Simulation summary

Within hybrid DFT (HSE06), LuYPd4Al2 in P-6m2 (remark: doubtful: it includes the strain energy of another functional's geometry) is found to have a formation energy of -1.1 eV atom⁻¹. MoSnS4 in I-4 was studied in DFT-PBEsol, where its formation energy equals -0.3 eV atom⁻¹.